Calculated properties

Task: estimate the r2SCAN meta-GGA result for Ga3ZnIr4La2 (P-4m2).
Answer: Fermi-level density of states 0.39 per eV per atom

Q: What does r2SCAN meta-GGA give for Bi2Sc6As (P-62m)?
A: The Fermi-level density of states is 0.55 per eV per atom.

Task: estimate the r²SCAN+U+rVV10 result for VSnF2 (C2/m).
Answer: Fermi-level density of states 0.17 per eV per atom

Q: What does r2SCAN meta-GGA give for Zn (zinc) (C2/m)?
A: The Fermi-level density of states is 0.19 per eV per atom.

Q: What does r2SCAN meta-GGA give for Y6SeS5 (C2/m)?
A: The Fermi-level density of states is 0.39 per eV per atom.

Q: What does r2SCAN meta-GGA give for Al3Zr10Sb3 (P-62m)?
A: The Fermi-level density of states is 0.46 per eV per atom.

Task: estimate the r2SCAN meta-GGA result for PtNi8B2 (C2/m).
Answer: Fermi-level density of states 0.79 per eV per atom

Task: estimate the r2SCAN meta-GGA result for Ti2MnIr2ZnAl2 (P-4m2).
Answer: Fermi-level density of states 0.31 per eV per atom

Q: What does r2SCAN meta-GGA give for PaY6O12 (R-3)?
A: The Fermi-level density of states is 0.56 per eV per atom.

Task: estimate the r2SCAN meta-GGA result for Bi2AuRh (P-3m1).
Answer: Fermi-level density of states 0.57 per eV per atom

Q: What does r2SCAN meta-GGA give for Hg2Na3 (P4_2/mnm)?
A: The Fermi-level density of states is 0.43 per eV per atom.

Task: estimate the r2SCAN meta-GGA result for Cu4La3SrO10 (Pm).
Answer: Fermi-level density of states 0.097 per eV per atom

Q: What does r2SCAN meta-GGA give for Al3Ta4Y2N3 (C2/c)?
A: The Fermi-level density of states is 0.43 per eV per atom.

Task: estimate the r2SCAN meta-GGA result for Cu5Ni4 (I4/mmm).
Answer: Fermi-level density of states 0.84 per eV per atom

Q: What does r²SCAN+rVV10 give for Y4CI5 (C2/m)?
A: The Fermi-level density of states is 0.44 per eV per atom.

Task: estimate the r²SCAN+rVV10 result for Ga2Ac2S (R-3m).
Answer: Fermi-level density of states 0.37 per eV per atom

Q: What does r²SCAN+U give for Mn2Li3Cl8 (C2/m)?
A: The Fermi-level density of states is 0.43 per eV per atom.

Task: estimate the r2SCAN meta-GGA result for AgPd3Mg (C2/c).
Answer: Fermi-level density of states 0.32 per eV per atom

Q: What does r2SCAN meta-GGA give for TiPt5Sb (P4/mmm)?
A: The Fermi-level density of states is 0.73 per eV per atom.

Q: What does r2SCAN meta-GGA give for In4RhMg3 (I4/mmm)?
A: The Fermi-level density of states is 0.37 per eV per atom.

Task: estimate the r2SCAN meta-GGA result for Zn2Pt2Sr (I4/mmm).
Answer: Fermi-level density of states 0.34 per eV per atom

Q: What does r2SCAN meta-GGA give for In2MgBa5 (I4/mcm)?
A: The Fermi-level density of states is 0.79 per eV per atom.

Q: What does r2SCAN meta-GGA give for Al14Cu3S24 (Cm)?
A: The Fermi-level density of states is 0.21 per eV per atom.

Task: estimate the r2SCAN meta-GGA result for Zr3TiN (Pm-3m).
Answer: Fermi-level density of states 0.58 per eV per atom